Simulation summary

When the gas-phase reaction SbH2I → SbH + HI is calculated with ωB97M-V//PBE0-D3(BJ) (remark: not checked against measurements), the ΔrH(298 K) is 169.9 kJ mol⁻¹, the reaction free energy at 298 K and 1 bar is 134 kJ mol⁻¹, the reaction free energy at 500 K and 1 bar is 110 kJ mol⁻¹ and the reaction free energy at 700 K and 1 bar is 85 kJ mol⁻¹.

We ran RPBE//rev-vdW-DF2 on surface-bound CH₂CHCH₂ on the mixed Co/Si-terminated (100) plane of CoSi (in-plane cell area 1.17 nm²) (remark: not checked against measurements) and found that its mean reaction energy per adsorbate for forming the adlayer from CH₄(g) and H₂(g), at 0.9 nm⁻² is 2.90 eV, its mean reaction energy per adsorbate for forming the adlayer from CH₄(g) and H₂(g), at 1.7 nm⁻² is 2.96 eV, its mean reaction energy per adsorbate for forming the adlayer from CH₄(g) and H₂(g), at 2.6 nm⁻² is 3.06 eV, its mean reaction energy per adsorbate for forming the adlayer from CH₄(g) and H₂(g), at 3.4 nm⁻² is 3.14 eV, its mean reaction energy per adsorbate for forming the adlayer from CH₄(g) and H₂(g), at 4.3 nm⁻² is 3.43 eV and its mean reaction energy per adsorbate for forming the adlayer from CH₄(g) and H₂(g), at 5.1 nm⁻² is 3.87 eV.

We ran PBEsol on Ti at the Σ = 5 (310)[001] symmetric tilt grain boundary in bcc Mo (solute coverage 1.27 atoms/nm²) (remark: the same calculation in r2SCAN missed its lab check; the solute's site lies off the boundary plane) and found that its lowest segregation energy E_seg,min with respect to the most stable solute site in bulk Mo (negative if bound) is 0.12 eV.

We ran optB86b-vdW on r2SCAN geometries on Co migration by the interstitial mechanism in Hf (P63/mmc) (remark: not checked against measurements; a lower path may be missing; activation energies built on it missed their lab check) and found that its migration barrier Em (∥ [001]) is 0.26 eV and its upper bound on the migration barrier for three-dimensional diffusion is 0.40 eV.

When the gas-phase dissociative ionization e⁻ + Nb(vinyl)F4 → NbF4 + C2H3⁺ + 2 e⁻ is calculated with r2SCAN-D4//ωB97X-D3(BJ) (remark: not checked against measurements), the thermodynamic threshold energy at 0 K is 11.47 eV.

We ran r2SCAN+rVV10 on the reaction [CH3O3S]* + Mo(CO)6 → [CH3O3S]Mo(CO)5* + CO at a full inhibitor layer of methanesulfonic acid (bound by MeSO3H + NH2* → CH3SO3* + NH3; 3.4 per nm²), less one molecule per cell, on amorphous Si3N4 with 4.3 NH2 and 4.3 NH per nm² (1.16 nm² cell) (remark: one patch of a glass that a learned potential made; the slab has a lower form) and found that its TS bond length of the reacting Mo–O pair is 2.77 Å and its TS bond length of the reacting Mo–C pair is 2.92 Å.

We ran transition-state theory on r2SCAN+rVV10 on the reaction O-H* + MoCl5 → O-MoCl4* + HCl at a full inhibitor layer of HCOOH (bound by HCOOH + OH* → CHO2* + H2O; 4.5 per nm²), less one molecule per cell, on non-crystalline Al₂O₃ with 7.2 surface OH groups per square nanometer (supercell area 1.11 nm², p_gas = 10 Pa) (remark: not checked against measurements; one patch of a glass that a learned potential made; the slab has a lower form; with estimated vibrations) and found that its log10 of the site-normalized net reaction rate in s⁻¹ at 250 °C, with competing channels neglected is -6.8, its log10 of the site-normalized net reaction rate in s⁻¹ at 400 °C, with competing channels neglected is -4.4 and its log10 of the site-normalized net reaction rate in s⁻¹ at 550 °C, with competing channels neglected is -3.7.

When an Al atom (bonded to 4 O at 1.75 to 1.81 Å; 4.8 Å into the amorphous Al2O3 from the interface) in a stack of amorphous Al2O3 on amorphous SiO2 is calculated with HSE06 (remark: one small model of the interface), the q_IAO(Al) in the ground state is 1.34 e.

When Li-Al co-doped wurtzite ZnO with 4.17% Li and 4.17% Al on the cation sites (zero stress, one Zn₄₄Li₂Al₂O₄₈ special quasirandom structure (SQS)) is calculated with r2SCAN+rVV10, the average Born dynamical charge of Zn transverse to the c axis is 2.07 e, the average Born effective charge of Zn along the c axis is 2.12 e, the average Born dynamical charge of Li transverse to the c axis is 1.03 e, the average Born effective charge of Li along the c axis is 1.08 e, the average Born dynamical charge of Al transverse to the c axis is 2.65 e and the average Born effective charge of Al along the c axis is 2.68 e.

When Si dangling-bond defect of the Si_2O≡Si type near the interface of HfSiO₄ on Si(001) (0.6 Å into the Si from interface 2, the lower (001) face of Si against HfSiO4, total charge 0, reaction: Si-H → bare Si + H in a nearby bond) is calculated with r2SCAN (remark: one path at one site in one model; the same calculation in HSE06 missed its lab check), the Ea (forward) is 2.68 eV.

When a free pair of neutral molybdenum and antimony atoms (energies in the center-of-mass system, collision at zero impact parameter, lowest state found) is calculated with scalar-relativistic Hartree-Fock (remark: not checked against measurements), the distance of closest approach at 1 eV is 2.323 Å, the distance of closest approach at 3 eV is 2.131 Å, the distance of closest approach at 10 eV is 1.853 Å, the distance of closest approach at 30 eV is 1.563 Å, the distance of closest approach at 100 eV is 1.243 Å and the distance of closest approach at 300 eV is 0.959 Å.

When OH⁻ attack on a Si(GeH₃)(OH)₂-GeH₃ cluster representing SiGe with Si–Ge bond rupture in aqueous medium (microsolvated by 3 extra waters, 1 mol/L etchant, associative route) is calculated with ωB97M-V/SMD//B3LYP-D4 (remark: this method missed its lab check), the G(reactant complex) − G(separated reactants) at 25 °C is -11.5 kJ mol⁻¹, the ΔG_TS1 relative to the sum of the isolated reactants (Si–O bond making, T = 25 °C) is 37.7 kJ mol⁻¹, the Gibbs free energy of the first intermediate (adduct) relative to the separated reactants at 25 °C is -0.2 kJ mol⁻¹, the relative Gibbs energy ΔG of INT2 (bond cleaved, incoming group bound to the central atom, 25 °C, separated reactants as zero) is -46.6 kJ mol⁻¹, the relative Gibbs energy of the third transition state (hydrogen transfer, 25 °C, separated reactants = 0) is -27.0 kJ mol⁻¹ and the ΔGPC relative to isolated reactants (T = 25 °C) is -110.6 kJ mol⁻¹.

We ran PBEsol (partly with r2SCAN force constants) + T-matrix and Boltzmann transport on Be replacing Si in 3C-SiC (F-43m) (q = -2, n_def = 1 × 10²⁰ cm⁻³, no scattering by free carriers) (remark: the same calculation in r2SCAN missed its lab check on dopants that give free carriers; the defect's scattering is probably a little low; the change in the bonds probably reaches beyond the atoms calculated) and found that its κL at 200 K is 632 W m⁻¹ K⁻¹, its κL at 400 K is 262 W m⁻¹ K⁻¹ and its κL at 600 K is 167 W m⁻¹ K⁻¹.

When tetragonal (P42/nmc) HfO2 with La on 6.25% of the cation sites and Ta on 6.25% of the cation sites (clamped to the polar phase's (001) plane at 0% biaxial strain, in its own lowest orientation, one quasi-random Hf28La2Ta2O64 cell) is calculated with HSE06 on r2SCAN+rVV10 geometries (remark: not checked against measurements; the tetragonal cell is distorted, and is tetragonal only on average), the calculated band gap Eg (counting any defect levels) is 5.6 eV.

When free-standing MoSi₂N₄ monolayer with Cr at the Mo site is calculated with rev-vdW-DF2 (remark: not checked against measurements), the E_f (q = 0) relative to bcc Cr and bcc Mo is 0.78 eV.

We ran PBEsol on a-Mo₈₀O₂₀ (melt-and-quench method) (remark: a learned potential made the glass) and found that its N(EF) is 0.68 states/(eV atom).